First-principles data

| Formula | System | Theory | Remark | Potential energy V (zero for the slab at rest with the projectile far away) [eV] |
|---|---|---|---|---|
| dimerized Si(100) (2×1) with a single Br chemisorbed on every dimer atom | one impact of a neutral 5 eV F atom, normal incidence, aimed 0.1 Å from the highest Si atom, on a line passing 0.77 Å from an Br 2.1 Å above the top and 0.10 Å from an Si at the top, slab at 0 K, at the moment of greatest force on the projectile | PBEsol on r2SCAN geometries | not checked against measurements; one trajectory, not a mean | 2.02 |